Calculated properties

crystal	space group	case	method	calculated band gap [eV]
Hf3TiS2Se6	C2	sheet, 2 layers	HSEsol	0.84